Calculated properties

LAK on r2SCAN geometries gives an O atom (bonded to 3 In and 1 Zn at 1.95 to 2.33 Å) in amorphous In-Zn oxide (In:Zn = 2:1) (defect-free, quenched sample 6) (remark: such values missed their lab check; a learned potential made the glass) an oxygen-17 quadrupolar coupling C_Q of 1.28 MHz.

DFT-r2SCAN predicts that an O atom (bonded to 2 Ga and 2 Zn; 3.71 Å from the defect) at interstitial H (charge +1; as a hydroxyl; nearest metals Zn at 2.3 Å, Ga at 2.4 Å, Zn at 2.5 Å, Ga at 2.7 Å and Ga at 3.2 Å) in amorphous Ga-Zn oxide (Ga:Zn = 2:1) (remark: such values missed their lab check; a learned potential made the glass; includes a lasting rearrangement of the glass) has an oxygen-17 quadrupolar coupling C_Q of 3.07 MHz and a quadrupole asymmetry parameter η of 0.62.

r2SCAN with semicore states gives an O atom (bonded to 2 Ga and 2 Zn at 1.86 to 2.14 Å) in amorphous In-Ga-Zn-O (In:Ga:Zn = 1:4:1) (melt-quench model no. 6, without defects) (remark: such values missed their lab check; a learned potential made the glass) an oxygen-17 quadrupolar coupling C_Q of 3.31 MHz.

DFT-r2SCAN gives an O atom (bonded to 3 Ga; 2.59 Å from the defect) (the lower in coupling of 2 such) at an O vacancy holding one H (charge -1; as H on metal; the missing O was bonded to 3 Ga; nearest metals Ga at 1.9 Å, Ga at 2.0 Å, Ga at 2.2 Å, Ga at 3.0 Å and Ga at 3.2 Å) in a-Ga₂O₃ (remark: such values missed their lab check; a learned potential made the glass; metals trap two of the electrons) an oxygen-17 quadrupolar coupling C_Q of 4.97 MHz and a quadrupole asymmetry parameter η of 0.45.

LAK on r2SCAN geometries gives an O atom (bonded to 3 In and 1 Ga; 3.89 Å from the defect) at an O vacancy holding one H (charge +1; as H on metal; the missing O was bonded to 3 In and 1 Ga; nearest metals In at 2.0 Å, In at 2.1 Å, Ga at 2.1 Å, In at 2.7 Å and Ga at 3.7 Å) in non-crystalline In-Ga oxide of metal composition In:Ga = 3:1 (remark: such values missed their lab check; a learned potential made the glass) an oxygen-17 quadrupolar coupling C_Q of 1.45 MHz.

LAK on r2SCAN geometries predicts that an O atom (bonded to 1 In and 2 Ga at 1.84 to 2.25 Å) in non-crystalline In-Ga oxide of metal composition In:Ga = 2:1 (melt-quench model no. 4, without defects) (remark: such values missed their lab check; a learned potential made the glass) has an oxygen-17 quadrupolar coupling C_Q of 4.49 MHz.

LAK on r2SCAN geometries gives an O atom (bonded to 3 In and 1 Zn; 2.58 Å from the defect) at an O vacancy with one H 4.4 Å away (charge +1; as H on metal; the missing O was bonded to 2 Ga and 1 Zn; the metals nearest to the vacant site are Ga at 1.8 Å, Ga at 2.0 Å, Zn at 2.7 Å, Zn at 2.9 Å and Zn at 3.2 Å) in amorphous InGaZnO4 (cooled at 3 K/ps) (remark: such values missed their lab check; a learned potential made the glass) an oxygen-17 quadrupolar coupling C_Q of 1.71 MHz.

r2SCAN with semicore states gives an O atom (bonded to 1 In, 1 Ga and 1 Zn at 1.81 to 2.10 Å) in amorphous In-Ga-Zn-O (In:Ga:Zn = 1:2:1) (melt-quench model no. 8, without defects) (remark: such values missed their lab check; a learned potential made the glass; the sign means little, as η is near 1) an oxygen-17 quadrupolar coupling C_Q of 3.25 MHz.

HSE06 on r2SCAN geometries gives an O atom (bonded to 2 In and 2 Ga; to 1 In and 2 Ga without the defect; 2.00 Å from the defect) at an O vacancy with one H 3.6 Å away (charge -1; as H on metal; the missing O was bonded to 1 In and 2 Ga; the metals nearest to the vacant site are In at 1.5 Å, Ga at 1.7 Å, In at 2.5 Å, Ga at 3.0 Å and Ga at 3.3 Å) in non-crystalline In-Ga oxide of metal composition In:Ga = 1:2 (remark: such values missed their lab check; a learned potential made the glass; metals trap two of the electrons, and in HSE06 such forms are almost never as stable as charge +1) an oxygen-17 quadrupolar coupling C_Q of -2.95 MHz.

DFT-r2SCAN predicts that an O atom (bonded to 3 In and 1 Zn; 3.36 Å from the defect) at an O vacancy holding one H (charge -1; as H on metal; the missing O was bonded to 3 In; nearest metals In at 1.9 Å, In at 2.0 Å, In at 3.4 Å, In at 3.5 Å and Zn at 3.5 Å) in non-crystalline In-Zn oxide of metal composition In:Zn = 5:1 (remark: such values missed their lab check; a learned potential made the glass; it may ionize in a larger cell; metals trap two of the electrons, and in HSE06 such forms are almost never as stable as charge +1) has an oxygen-17 quadrupolar coupling C_Q of 2.37 MHz and a quadrupole asymmetry parameter η of 0.30.

HSE06 on r2SCAN geometries gives an O atom (bonded to 1 In and 2 Zn; to 1 In and 3 Zn without the defect; 3.48 Å from the defect) at an O vacancy (charge +2; the missing O was bonded to 1 In, 1 Ga and 2 Zn; nearest metals Zn at 2.1 Å, Zn at 2.3 Å, In at 2.4 Å, Ga at 2.4 Å and Zn at 3.3 Å) in amorphous In-Ga-Zn oxide (In:Ga:Zn = 2:1:3) (remark: such values missed their lab check; a learned potential made the glass) an oxygen-17 quadrupolar coupling C_Q of 2.86 MHz.

r2SCAN with semicore states predicts that an O atom (bonded to 2 In, 1 Ga and 1 Zn at 1.82 to 2.53 Å) in amorphous In-Ga-Zn oxide (In:Ga:Zn = 2:1:2) (defect-free, quenched sample 5) (remark: such values missed their lab check; a learned potential made the glass) has an oxygen-17 quadrupolar coupling C_Q of 2.84 MHz.

LAK on r2SCAN geometries predicts that an O atom (bonded to 2 Ga and 1 Zn at 1.86 to 1.99 Å) in amorphous In-Ga-Zn oxide (In:Ga:Zn = 3:2:1) (defect-free, quenched sample 3) (remark: such values missed their lab check; a learned potential made the glass) has an oxygen-17 quadrupolar coupling C_Q of 5.31 MHz.

HSE06 on r2SCAN geometries gives an O atom (bonded to 3 In; 3.38 Å from the defect) at an O vacancy (charge 0; the missing O was bonded to 2 In and 1 Ga; nearest metals Ga at 1.6 Å, In at 2.0 Å, In at 2.3 Å, In at 3.6 Å and In at 3.7 Å) in amorphous In-Ga oxide (In:Ga = 1:1) (remark: such values missed their lab check; a learned potential made the glass) an oxygen-17 quadrupolar coupling C_Q of 6.06 MHz.

LAK on r2SCAN geometries gives an O atom (bonded to 4 In; 3.90 Å from the defect) at interstitial H (charge -1; as a hydroxyl; nearest metals In at 2.4 Å, In at 2.5 Å, In at 2.7 Å, In at 2.9 Å and Ga at 3.2 Å) in amorphous In-Ga-Zn-O (In:Ga:Zn = 10:1:1) (remark: such values missed their lab check; a learned potential made the glass; it may ionize in a larger cell; metals trap two of the electrons, and in HSE06 such forms are almost never as stable as charge +1; includes a lasting rearrangement of the glass) an oxygen-17 quadrupolar coupling C_Q of -2.06 MHz.

LAK on r2SCAN geometries gives an O atom (bonded to 1 In and 2 Ga; 2.80 Å from the defect) at an O vacancy (charge 0; the missing O was bonded to 1 Ga and 3 Zn; nearest metals Ga at 1.4 Å, Zn at 1.7 Å, Zn at 1.7 Å, Zn at 2.3 Å and Zn at 3.3 Å) in amorphous In-Ga-Zn-O (In:Ga:Zn = 1:1:2) (remark: such values missed their lab check; a learned potential made the glass) an oxygen-17 quadrupolar coupling C_Q of 5.39 MHz.

LAK on r2SCAN geometries predicts that an O atom (bonded to 1 In and 2 Ga; 3.67 Å from the defect) at interstitial H (charge -1; as a hydroxyl; nearest metals Ga at 2.4 Å, Ga at 2.8 Å, Zn at 2.8 Å, In at 2.9 Å and In at 3.1 Å) in amorphous In-Ga-Zn-O (In:Ga:Zn = 2:3:1) (remark: such values missed their lab check; a learned potential made the glass; it may ionize in a larger cell; metals trap two of the electrons, and in HSE06 such forms are almost never as stable as charge +1; includes a lasting rearrangement of the glass) has an oxygen-17 quadrupolar coupling C_Q of 4.83 MHz.

DFT-r2SCAN predicts that an O atom (bonded to 2 In and 2 Zn; to 3 In and 2 Zn without the defect; 2.63 Å from the defect) at an O vacancy holding one H (charge -1; as H on metal; the missing O was bonded to 3 In and 1 Zn; nearest metals In at 2.0 Å, In at 2.0 Å, Zn at 2.3 Å, In at 2.5 Å and In at 3.7 Å) in amorphous In-Ga-Zn-O (In:Ga:Zn = 5:1:3) (remark: such values missed their lab check; a learned potential made the glass; it may ionize in a larger cell; metals trap two of the electrons, and in HSE06 such forms are almost never as stable as charge +1) has an oxygen-17 quadrupolar coupling C_Q of -1.65 MHz and a quadrupole asymmetry parameter η of 0.70.

DFT-r2SCAN gives an O atom (bonded to 1 In and 2 Ga; 2.73 Å from the defect) at an O vacancy with one H 3.4 Å away (charge -1; as H on metal; the missing O was bonded to 2 In, 1 Ga and 1 Zn; the metals nearest to the vacant site are In at 1.9 Å, In at 1.9 Å, In at 2.5 Å, Zn at 2.5 Å and Ga at 3.3 Å) in amorphous In-Ga-Zn oxide (In:Ga:Zn = 3:1:1) (remark: such values missed their lab check; a learned potential made the glass; metals trap two of the electrons, and in HSE06 such forms are almost never as stable as charge +1) an oxygen-17 quadrupolar coupling C_Q of 5.09 MHz and a quadrupole asymmetry parameter η of 0.64.

HSE06 on r2SCAN geometries gives an O atom (bonded to 2 Ga and 1 Zn; to 3 Ga and 1 Zn without the defect; 3.80 Å from the defect) at an O vacancy holding two H (charge 0; as two H on metals; the missing O was bonded to 3 Ga; nearest metals Ga at 1.9 Å, Ga at 2.1 Å, Ga at 2.6 Å, Ga at 3.0 Å and Ga at 3.4 Å) in non-crystalline Ga-Zn oxide of metal composition Ga:Zn = 5:1 (remark: such values missed their lab check; a learned potential made the glass) an oxygen-17 quadrupolar coupling C_Q of -2.89 MHz.

DFT-r2SCAN gives an O atom (bonded to 1 In, 1 Ga and 1 Zn; 2.27 Å from the defect) at an O vacancy with one H 2.2 Å away (charge -1; as H on metal; the missing O was bonded to 1 In and 2 Ga; the metals nearest to the vacant site are Ga at 1.0 Å, Ga at 1.8 Å, In at 2.7 Å, In at 3.0 Å and Zn at 3.4 Å) in amorphous In-Ga-Zn-O (In:Ga:Zn = 2:1:1) (remark: such values missed their lab check; a learned potential made the glass; metals trap two of the electrons, and in HSE06 such forms are almost never as stable as charge +1) an oxygen-17 quadrupolar coupling C_Q of 1.91 MHz and a quadrupole asymmetry parameter η of 0.72.

HSE06 on r2SCAN geometries gives an O atom (bonded to 2 In and 1 Zn; 3.76 Å from the defect) at an O vacancy holding two H (charge 0; as two H on metals; the missing O was bonded to 2 In and 2 Zn; nearest metals In at 2.1 Å, Zn at 2.2 Å, Zn at 2.4 Å, In at 2.8 Å and Zn at 3.0 Å) in non-crystalline In-Zn oxide of metal composition In:Zn = 1:2 (remark: such values missed their lab check; a learned potential made the glass; includes a lasting rearrangement of the glass) an oxygen-17 quadrupolar coupling C_Q of 3.56 MHz.

DFT-r2SCAN predicts that an O atom (bonded to 1 In and 2 Ga; 3.85 Å from the defect) at an O vacancy holding one H (charge -1; as H on metal; the missing O was bonded to 1 In and 2 Ga; nearest metals Ga at 1.6 Å, In at 1.7 Å, Ga at 2.2 Å, Ga at 3.3 Å and In at 3.4 Å) in amorphous In-Ga oxide (In:Ga = 1:5) (remark: such values missed their lab check; a learned potential made the glass; metals trap two of the electrons, and in HSE06 such forms are almost never as stable as charge +1; includes a lasting rearrangement of the glass) has an oxygen-17 quadrupolar coupling C_Q of 5.41 MHz and a quadrupole asymmetry parameter η of 0.50.

HSE06 on r2SCAN geometries predicts that an O atom (bonded to 1 In and 3 Zn; 2.56 Å from the defect) at an O vacancy with one H 2.2 Å away (charge -1; as H on metal; the missing O was bonded to 1 In and 3 Zn; the metals nearest to the vacant site are Zn at 1.6 Å, In at 1.9 Å, Zn at 2.1 Å, Zn at 2.2 Å and Zn at 3.2 Å) in non-crystalline In-Zn oxide of metal composition In:Zn = 1:3 (remark: such values missed their lab check; a learned potential made the glass; the structure isn't a minimum in HSE06; it may ionize in a larger cell; metals trap two of the electrons, and in HSE06 such forms are almost never as stable as charge +1; the sign means little, as η is near 1) has an oxygen-17 quadrupolar coupling C_Q of -2.14 MHz.